First-principles data

According to HSE06 on r2SCAN geometries, an O atom (bonded to 4 In; 3.19 Å from the defect) at an O vacancy holding two H (charge 0; as two H on metals; the missing O was bonded to 4 In; nearest metals In at 2.1 Å, In at 2.2 Å, In at 2.6 Å, In at 2.6 Å and In at 3.5 Å) in amorphous InGaO_x (In/Ga = 2/1) (remark: such values missed their lab check; a learned potential made the glass) has a ¹⁷O NMR quadrupolar coupling parameter C_Q of 2.64 MHz.

At the B3LYP-D4/C-PCM level, the intermediate in the aqueous cleavage of the Ga-P bond of Ga(OH)2(H2O)-PH2 (a cluster model of GaP) by water (4 further explicit waters, in pure water, hydrolysis; at this point: with the bond whole and no new group other than water on the metal) shows a Ga–P(leaving group) distance of 2.690 angstrom.

At the HSE06 on r2SCAN+rVV10 geometries level, layered hexagonal (held flat) ZnO with Mg on 25% of the cation sites (stress-free, one quasi-random Zn36Mg12O48 cell) (remark: not checked against measurements) shows a VBM relative to wurtzite, aligned at the anions of 0.20 eV and a conduction-band offset relative to the wurtzite phase, aligned at the anions of 0.10 eV.

At the RPBE level, diffusion of the interstitial H along the coincidence interface of Al3Sc(111) with O-terminated α-quartz SiO2(0001) (3:4 surface unit cells, twist angle 30°, in-plane strain in SiO2 of 1.7% and 1.7%) (remark: the same calculation in r2SCAN missed its lab check; an idealized interface; a lower structure may exist) shows a migration barrier E_m, [10-1] direction of 0.94 eV, a migration barrier E_m, [-12-1] direction of 0.94 eV, a minimum migration barrier over directions, relative to the bulk value of 0.80 eV and a migration barrier in the easiest direction minus the bulk's, plus the segregation energy of -0.43 eV.

At the HSE06 on r2SCAN geometries level, an O atom (bonded to 3 In and 1 Zn; 2.65 Å from the defect) at an O vacancy (charge 0; the missing O was bonded to 2 In and 2 Zn; nearest metals Zn at 1.7 Å, In at 2.0 Å, Zn at 2.3 Å, In at 2.5 Å and In at 3.2 Å) in amorphous In-Ga-Zn oxide (In:Ga:Zn = 3:1:2) (remark: such values missed their lab check; a learned potential made the glass; it may ionize in a larger cell) shows a ¹⁷O NMR quadrupolar coupling parameter C_Q of -2.64 MHz.

At the DD-RSH-CAM level, interstitial Ti in monoclinic hafnium oxide shows a shortest Ti–O bond length, q = +4 of 1.80 angstrom, a shortest Ti–O bond length, q = +3 of 1.89 angstrom, a shortest Ti–O bond length, q = +2 of 1.92 angstrom, a shortest Ti–O bond length, q = +1 of 2.02 angstrom, a shortest Ti–O bond length, q = 0 of 2.02 angstrom and a shortest Ti–O bond length, q = -1 of 2.05 angstrom.

At the r2SCAN level, Ga on a lattice site neighboring B on a lattice site in silicon (Si) (global-minimum configuration found for each charge state) (remark: the pair may not be bound) shows a minimum principal component of the elastic dipole tensor, charge state -2, Fermi level at the valence band maximum (positive for expansion) of -9.1 eV, an intermediate principal value of the elastic dipole tensor (positive = expansive) for charge state -2, Fermi level at the VBM of -9.1 eV and a largest eigenvalue of the defect force-dipole tensor at charge -2, with the Fermi level at the valence band edge (positive when the defect expands the lattice) of -8.5 eV.

At the r2SCAN level, the junction with 2 monolayers of bcc Mo(110) between two fcc Rh(111) electrodes (bottom/middle/top, surface cell ratio 6:5:6, ε_max = 3%, in-plane rotation of close-packed rows between adjacent crystals 19° (lower interface), 19° (upper interface), twin-related leads) (remark: an idealized interface) shows an electrons lost per unit area by the lower Rh (Bader analysis, negative if gained) of -4.1 e/nm², a Bader charge per area on the Mo (positive = electron loss) of 8.3 e/nm² and a Bader charge transfer per unit area, top Rh (positive when this Rh donates electrons) of -4.1 e/nm².

According to LAK on r2SCAN geometries, an O atom (bonded to 1 In and 2 Zn; 3.18 Å from the defect) at an O vacancy (charge +2; the missing O was bonded to 1 In and 3 Zn; nearest metals Zn at 1.9 Å, In at 2.1 Å, Zn at 2.2 Å, Zn at 3.1 Å and Zn at 3.2 Å) in amorphous InZnO_x (In/Zn = 1/1) (remark: such values missed their lab check; a learned potential made the glass) has a ¹⁷O NMR quadrupolar coupling parameter C_Q of 4.48 MHz.

According to ωB97M-V//ωB97X-D3(BJ), the gas-phase DI process e⁻ + Cu(NH2)2 → 2e⁻ + Cu(NH2)⁺ + NH2 (remark: not checked against measurements; the double hybrid and the other functionals disagree) has a thermodynamic threshold energy at 0 K of 10.53 eV.

According to r2SCAN on HSE06 geometries, a vacant N site neighboring a Ti atom occupying a Si lattice site in beta-silicon nitride (charge -2, spin 1/2, on the N site with 3 Si at a mean 1.74 Å, about Cs symmetry, nucleus: Si with 4 N at 1.67 to 1.75 Å, 2.99 Å from the atom with the most spin, mean of 2 alike) (remark: the isotropic part lacks core polarization) has a ²⁹Si a_iso of -12.1 MHz and an anisotropic HF interaction constant b for ²⁹Si (defined by A∥ = a + 2b) of -0.67 MHz.

According to ωB97X-D3(BJ), gaseous MoO(NMe2)2 (name: bis(dimethylamido)oxomolybdenum) has a Hirshfeld charge on Mo of 0.50 e, a Hirshfeld charge on O of -0.38 e and a Hirshfeld charge on each NMe2 ligand of -0.06 e.